Simulation summary

the gas-phase oxidative addition WCp2 + Cl2 → WCp2Cl2 by PW6B95-D3(BJ)//ωB97X-D3(BJ) (remark: the same calculation in ωB97M-V missed its lab check on transition metals' reaction enthalpies; strong spin-orbit coupling is left out) → reaction enthalpy ΔHr (298 K) -455.2 kJ/mol
non-crystalline HfSiO4, reaction Si-O + NH3 → Si-NH2 + H-O of one molecule with one Si-O bond, at one 1.62 Å bond picked as typical, with the attacked Si bonded to 4 O, and the leaving O to 2 Si at an angle of 133° to the bond by transition-state theory on r2SCAN+rVV10 (remark: not checked against measurements; a learned potential made the glass; other bonds change too; the search is unsure in glasses with a metal; includes the molecule's move from another atom, where it may react more easily; a higher saddle may lie on the way; the search may have missed a lower form; no tunnelling or back reaction) → log10 of the rate constant in s⁻¹ from the pre-reaction complex at 400 °C 1.9, log10 of the rate constant in s⁻¹ from the pre-reaction complex at 900 °C 6.5
unsupported 6-cation-layer slab model of the rutile (P42/mnm) TiO2 (110) surface, 2×1 cell, bare, doped with 2 Y for Ti and 1 O vacancy per 38 Å² cell, dopants in the second cation layer by LDA on r2SCAN+rVV10 geometries (remark: not checked against measurements) → solution energy (taking up bixbyite Y2O3 and giving off rutile TiO2) 0.588 eV per Y, Δ(E_vac,near − E_vac,far) on doping (faces near to and far from the dopants) 0.28 eV
SrHfO3 perovskite, Sr site shared with 1 La and 1 K per 8 formula units, lowest arrangement found, stress-free, space group Pm, pseudocubic axes a ≤ b ≤ c by PBEsol on r2SCAN+rVV10 geometries (remark: this method missed its lab check) → ε∞ along a 4.46, ε^∞_bb 4.48, optical permittivity ε∞ along c 4.49
amorphous Si44O66 (SiOₓ, x = 1.5), reaction Si-Si + HCl → Si-Cl + H-Si of one molecule with one Si-Si bond, at one 2.3 Å bond picked for a low transition state, with the attacked Si bonded to 2 O and 2 Si, and the leaving Si to 3 O and 1 Si at angles of 107°, 108° and 116° to the bond, before the molecule comes by r2SCAN+rVV10 (remark: the glass is a bond-switching model) → attacked-Si Bader charge 1.72 e, atoms-in-molecules (AIM) net charge of the leaving silicon 2.35 e
bcc Ta, Ag-vacancy complex, in the lowest form on its migration path by r²SCAN (remark: the same calculation in PBEsol missed its lab check) → defect relaxation volume -9.3 Å^3
iridium silicide (IrSi) in Pnma, interstitial Br, another low site, Br takes a site of Si and pushes that atom out, Br next to 6 Ir and 2 Si, host Si displaced off the lattice sites, 0.14 Å from the nearest ideal Si site by r2SCAN+rVV10 on rescaled r2SCAN geometries (remark: not checked against measurements; the lowest interstitial has a host atom off its site, which may take a high barrier to reach; the small cell strains the interstitial, raising its energy) → ΔE without ZPE vs. the lowest-energy r2SCAN site (Br next to 6 Ir and 3 Si, host Si off-lattice) 0.03 eV
the gas-phase dissociation MgH(NEt2)⁺ → Mg(NEt2)⁺ (rearranged) + H by ωB97M-V//ωB97X-D3(BJ) (remark: not checked against measurements) → dissociation energy at 0 K 2.50 eV
AlN(10-10):F,H (F on each top Al, H on each top N), recoil ejection of Al from the surface, kick along the outward normal to the Al atom, which has 4 Al-N bonds to the surface and lies 2.45 Å below the highest atom, 0.93 nm² cell at 0 K, one trajectory after a recoil of 23.61 eV by r2SCAN molecular dynamics → height gained by the aluminum atom after 4.21 fs 0.54 Å, height gained by the aluminum atom after 8.71 fs 1.07 Å, height gained by the aluminum atom after 12.7 fs 1.52 Å, height gained by the aluminum atom after 17.81 fs 2.05 Å, height gained by the aluminum atom after 23.41 fs 2.57 Å, height gained by the aluminum atom after 28.55 fs 3.01 Å
amorphous In2O3 (a-In2O3), O atom (bonded to 4 In; 2.82 Å from the defect) at an O vacancy holding one H (charge +1; as H on metal; the missing O was bonded to 4 In; nearest metals In at 2.0 Å, In at 2.3 Å, In at 2.4 Å, In at 2.8 Å and In at 4.0 Å) by HSE06 on r2SCAN geometries (remark: such values missed their lab check; a learned potential made the glass) → ¹⁷O quadrupolar coupling constant C_Q -2.43 MHz
In-Ga-O in the amorphous phase (In:Ga at. ratio 1:1), O atom (bonded to 3 In and 1 Ga; 3.22 Å from the defect) at an O vacancy (charge +2; the missing O was bonded to 3 In and 1 Ga; nearest metals In at 2.1 Å, Ga at 2.2 Å, In at 2.3 Å, In at 2.6 Å and Ga at 3.4 Å) by LAK on r2SCAN geometries (remark: such values missed their lab check; a learned potential made the glass) → ¹⁷O quadrupolar coupling constant C_Q 3.91 MHz
ordered In0.25Al0.75P in P-43m, Mo on the Al site, an ordered alloy by r²SCAN → distance between Mo and its nearest neighbor P in the +2 charge state 2.36 Å, displacement of Mo from the lattice site in charge state +2 0.01 Å, distance between Mo and its nearest neighbor P in the +1 charge state 2.39 Å, displacement of Mo from the lattice site in charge state +1 0.01 Å